Computed values

When RuAl (CsCl-type) Σ7(321)[-111] STGB with Co substituted for Ru (3.0 solute atoms per nm²) is calculated with PBEsol + Landauer transport (remark: the same calculation in r2SCAN missed its lab check on pure metals' clean boundaries; the functionals differ widely on the added resistance; what a magnetic solute adds depends strongly on the functional; the functionals differ on the solute's moment; may not be converged; its magnetic state is unsure), the spin-up specific resistance is 1.72 fΩ m² and the specific resistance of the spin-down channel is 1.72 fΩ m².
When ZnO (space group P63mc) doped with 2.6×10²¹ cm⁻³ As (6.25% of the Zn sublattice) (periodic array of neutral dopants, at the undoped r2SCAN lattice, site symmetry m, no spin-orbit coupling) is calculated with DFT (r2SCAN) (remark: not checked against measurements), the impurity potential seen by electrons 1.05 eV from EC at a crystal momentum transfer of 0.60 Å⁻¹ (rms matrix element × V_cell) is 150 eV Å³.
We ran LAK on r2SCAN geometries on a Ga atom (bonded to 5 O; 2.27 Å from the defect) at interstitial H (charge -1; as a hydroxyl; nearest metals Ga at 2.3 Å, Ga at 2.4 Å, In at 2.6 Å, In at 2.8 Å and Ga at 3.0 Å) in amorphous indium-gallium oxide (2:1 In:Ga) (remark: such values missed their lab check; a learned potential made the glass; it may ionize in a larger cell; metals trap two of the electrons, and in HSE06 such forms are almost never as stable as charge +1; includes a lasting rearrangement of the glass) and found that its nuclear quadrupole coupling constant C_Q of ⁷¹Ga is 16.3 MHz.
When a Si atom (bonded to 4 Si at 2.35 to 2.36 Å; 5.8 Å from the defect's centre; 7.2 Å into the Si from the interface) at interstitial H (charge -1; 7.4 Å into the Si from the interface) in a stack of Si(001)–Al2O3 interface is calculated with PBEsol ΔSCF on HSE06 geometries (remark: atoms' shifts narrowly missed their lab check; one small model of the interface; the frozen core made Si's shifts 12% too large in test molecules), the ΔEB(Si 2p) referenced to the mean EB inside the Si without the defect is -0.22 eV, the initial-state component of the Si 2p binding-energy shift, referenced to the average peak position inside the pristine silicon is -0.22 eV and the contribution of final-state effects to ΔEB(Si 2p), measured from the mean EB inside the Si without the defect is 0.00 eV.
When SiHCl3(ads) → SiHCl2(ads) + Cl(ads) on tetragonal WSi2(112) (Si termination, Cl precoverage 8.0 nm⁻²) (1.24 nm² cell) is calculated with harmonic transition-state theory on r2SCAN+rVV10//rev-vdW-DF2 (remark: the same calculation in rev-vdW-DF2 missed its lab check on clean surfaces' barriers; the layer has a lower arrangement that the search missed; the surface itself rearranges; counts from the reactant's rearranged layer; the top may be too high, as its layer is in a higher form than the reactant's; may include a further rebuilding of the surface), the log10(sr) at 300 °C, with sr the reactive sticking coefficient without blocking by the layer is -35.7.
We ran r2SCAN+rVV10 on perovskite BaTiO3 with 4 La for Ba and 4 Al for Ti in 8 formula units (one quasi-random cell, stress-free, space group Cc, pseudocubic axes a ≤ b ≤ c) (remark: this method missed its lab check) and found that its soft-mode wavenumber along a is 165 cm^-1, its soft TO mode frequency for E ∥ b is 165 cm^-1, its c-axis soft-mode frequency is 68 cm^-1, its soft-mode fraction of the ionic dielectric constant along a is 0.16, its b-axis soft-mode contribution normalized to the b-axis ionic dielectric constant is 0.16 and its soft-mode fraction of the ionic dielectric constant along c is 0.29.
We ran HSE06 on r2SCAN geometries on a Zn atom (bonded to 4 O at 1.93 to 2.26 Å) in amorphous gallium-zinc oxide (1:5 Ga:Zn) (defect-free, quenched sample 7) (remark: such values missed their lab check; a learned potential made the glass) and found that its ⁶⁷Zn NMR quadrupolar coupling parameter C_Q is 34.4 MHz.
We ran LAK on r2SCAN geometries on Se-substituted β-Ga2O3 (C2/m, Se on O sites, Se/(Se+O) = 5.56 at.%, 3.2×10²¹ cm⁻³) (periodic array of neutral dopants, site beside 3 Ga (1 of them tetrahedral), at the undoped r2SCAN lattice, no spin-orbit coupling) (remark: not checked against measurements; the valence band edge is ill-defined) and found that its calculated first moment of the Se p gap-state energy referenced to the VBM is 0.69 eV, its calculated bottom of the Se p in-gap level, above E_VBM is -0.03 eV, its calculated E_top(Se p gap level) − E_VBM is 1.16 eV, its occupation of the in-gap Se p state is 100 % and its Se-atom weight of the Se p gap level is 35 %.
We ran RPBE-D3//r2SCAN+rVV10 on the WCl5/monoclinic HfO2(001) adsorption system, bare surface (coverage 0.95 per nm², reacted: split into WCl4 (on Hf and O) and Cl (on Hf), 1 W-Cl bond opened) (remark: not checked against measurements; the surface is metastable, as it has a lower form; other products may be lower) and found that its E_ads for reactive adsorption from the gas phase (negative if exothermic) is -3.66 eV.
We ran hybrid DFT (HSE06) on a Ti-on-Y substitution (Ti_Y) in bixbyite yttrium oxide (on the Y site with 6 O neighbours at a mean 2.28 Å, net spin 1 μB at charge +2 and 0 μB at charge +1, in a metastable form at charge +1) (remark: the host also self-traps holes; such barriers missed their lab check, and real ones can be far lower) and found that its classical barrier for hole capture at charge state +1 (configuration-coordinate diagram) is 0.17 eV.
We ran PBEsol ΔSCF on r2SCAN+rVV10 geometries on a Cl atom (in Cl2Hf; bonded to Hf, and to 2 Ti of the surface; one of 2 alike) of reacted HfCl4 (split into Cl2Hf (on Ti) and 2 × Cl (on Ti)) on adsorbate-free Ti(0001) (coverage 0.84 per nm²) (remark: its lab check passed, but had no case like this; other products may be lower) and found that its Cl 2p3/2 core-level binding energy relative to EF (calibrated against one experimental peak) is 199.77 eV.
When the reaction Ru(CH2CHCH2)2(cod)* → Ru(CH2CHCH2)2* + cod* on Ru(0001) precovered with 7.5 O per nm² (1.59 nm² cell, cod: 1,5-cyclooctadiene) is calculated with harmonic transition-state theory on RPBE//rev-vdW-DF2 (remark: may be too fast, as any rise to the separated fragments isn't counted; the reactant is unbound in this method, so this means little), the log10 of the forward rate constant in s⁻¹ at 200 °C is -6.8, the log10 of the forward rate constant in s⁻¹ at 300 °C is -3.3 and the log10 of the forward rate constant in s⁻¹ at 400 °C is -0.8.
When gaseous GaMe2(iPr-amd) (name: (N,N'-diisopropylacetamidinato)dimethylgallium) is calculated with G0W0@ωB97X-D3(BJ)//ωB97X-D3(BJ) (remark: not checked against measurements), the binding energy of occupied level 8, counted from the highest, with levels of like energy grouped is 12.7 eV, the binding energy of occupied level 9, counted from the highest, with levels of like energy grouped is 13.0 eV, the binding energy of occupied level 10, counted from the highest, with levels of like energy grouped is 13.2 eV, the binding energy of occupied level 11, counted from the highest, with levels of like energy grouped is 13.2 eV, the binding energy of occupied level 12, counted from the highest, with levels of like energy grouped is 13.7 eV and the binding energy of occupied level 13, counted from the highest, with levels of like energy grouped is 14.3 eV.
When C on O's site next to Mg on Zr's site in monoclinic ZrO2 (space group P21/c) (charge 0, spin 1, on the O site with 3 Zr at a mean 2.09 Å, about C1 symmetry, nucleus: Zr with 6 O at 2.04 to 2.32 Å and 1 C at 2.52 Å, 2.52 Å from the atom with the most spin) is calculated with r2SCAN on HSE06 geometries, the site spin magnetisation (Voronoi-cell integration) is 0.094 electrons.
We ran BEEF-vdW on rev-vdW-DF2 geometries on an ordered monolayer of the carboxylic acid C12H24O2 (R-COOH → RCOO* + H*, R = undecyl, H* on a surface anion) on bare GaN(10-10) surface (3.04 molecules per nm², 1 per cell) (remark: not checked against measurements) and found that its energy of reaction per attached molecule starting from the unfunctionalised substrate and the gas (negative if downhill) is -3.92 eV.
We ran G0W0@ωB97X-D3(BJ)//ωB97X-D3(BJ) on gaseous AlCl(PH3) (name: chloro(phosphine)aluminium) (remark: not checked against measurements) and found that its binding energy of occupied level 2, counted from the highest, with levels of like energy grouped is 10.8 eV, its binding energy of occupied level 3, counted from the highest, with levels of like energy grouped is 11.5 eV, its binding energy of occupied level 4, counted from the highest, with levels of like energy grouped is 11.8 eV, its binding energy of occupied level 5, counted from the highest, with levels of like energy grouped is 13.7 eV, its binding energy of occupied level 6, counted from the highest, with levels of like energy grouped is 14.3 eV and its binding energy of occupied level 7, counted from the highest, with levels of like energy grouped is 14.3 eV.